DFT results

Q: What does r2SCAN+rVV10 give for SiCl4 adsorbed on an α-cristobalite SiO2(101) slab carrying 4.9 OCH3 per nm² (non-dissociative adsorption, θ = 0.61 nm⁻²) (remark: not checked against measurements; distant slab atoms move, so it may depend on the cell's size; at best metastable, as a reacted form is lower in r2SCAN+rVV10)?
A: The energy of adsorption, negative when adsorption is favorable is -0.39 eV.

Task: estimate the rev-vdW-DF2 result for ZrCl4 adsorbed on bare β-Mo2N(001) (coverage 0.69 per nm², intact) (remark: the same calculation in r2SCAN+rVV10 missed its lab check; the surface is metastable, as it has a lower form).
Answer: energy of adsorption, negative when adsorption is favorable -3.86 eV

Task: estimate the r2SCAN+rVV10 result for HBr on mono-H-terminated Si(100)-(2×1), both dimer atoms carrying one H each (non-dissociative adsorption, θ = 0.85 nm⁻²) (remark: not checked against measurements).
Answer: energy of adsorption, negative when adsorption is favorable -0.17 eV

Task: estimate the rev-vdW-DF2 result for Ti(OMe)4 adsorbed on bare NiAl(110) (non-dissociative adsorption, θ = 1.08 nm⁻²) (remark: the same calculation in r2SCAN+rVV10 missed its lab check; counts from the monomer, though the vapour can be largely dimers).
Answer: energy of adsorption, negative when adsorption is favorable -2.23 eV

Task: estimate the RPBE//rev-vdW-DF2 result for O2* on Ru(0001) at an acac precoverage of 2.5 nm⁻² (1.59 nm² cell, acac: acetylacetonate) (remark: the same calculation in rev-vdW-DF2 missed its lab check on clean surfaces; an adsorbed state may be short-lived).
Answer: E_ad (negative = bound) -1.49 eV

Task: estimate the RPBE-D3//r2SCAN+rVV10 result for HCl adsorbed on β-Si3N4(10-10) with 4.5 NH2 and 4.5 NH per nm² (coverage 0.76 per nm², intact) (remark: not checked against measurements; at best metastable, as a reacted form is lower in r2SCAN+rVV10).
Answer: energy of adsorption, negative when adsorption is favorable -0.22 eV

Q: What does RPBE-D3//r2SCAN+rVV10 give for H2S on 4H-SiC(0001) terminated by one OH group per surface Si atom (non-dissociative adsorption, θ = 1.02 nm⁻²) (remark: not checked against measurements; an idealized termination)?
A: The energy of adsorption, negative when adsorption is favorable is -0.21 eV.

Task: estimate the r2SCAN+rVV10 result for HF adsorbed on Cu(100), with half a layer of Cl in fourfold hollows (c(2×2)) (coverage 0.99 per nm², intact) (remark: not checked against measurements).
Answer: energy of adsorption, negative when adsorption is favorable -0.17 eV

Q: What does vdW-DF2 give for BuOH adsorbed on bare θ-TaN(0001), ending in Ta (non-dissociative adsorption, θ = 1.12 nm⁻²) (remark: the same calculation in r2SCAN+rVV10 missed its lab check; the surface is metastable, as it has a lower form; at best metastable, as a reacted form is lower in r2SCAN+rVV10)?
A: The energy of adsorption, negative when adsorption is favorable is -0.97 eV.

Task: estimate the r2SCAN+rVV10 result for thiophene adsorbed on hydroxylated anatase TiO2(001), with 4.7 terminal OH per nm² (coverage 0.78 per nm², intact) (remark: not checked against measurements; the real surface's reconstruction is left out).
Answer: energy of adsorption, negative when adsorption is favorable -0.56 eV

Q: What does RPBE-D3//r2SCAN+rVV10 give for hydroxylated monoclinic HfO2(-111) (2.3 terminal OH and 2.3 bridging OH per nm²) with adsorbed Br2 (non-dissociative adsorption, θ = 0.76 nm⁻²) (remark: not checked against measurements)?
A: The energy of adsorption, negative when adsorption is favorable is -0.77 eV.

Q: What does RPBE-D3//r2SCAN+rVV10 give for SiMe3(NMe2) adsorbed on hydroxylated α-Al2O3(0001), with 15.3 bridging OH per nm² (non-dissociative adsorption, θ = 0.73 nm⁻²) (remark: not checked against measurements)?
A: The energy of adsorption, negative when adsorption is favorable is -0.88 eV.